formula & symmetry & method & work function φ [eV] \\
\hline
CCa$_{4}$Nd$_{2}$OPb$_{2}$(001) slab & P4/mmm & DFT-r2SCAN & 2.11 \\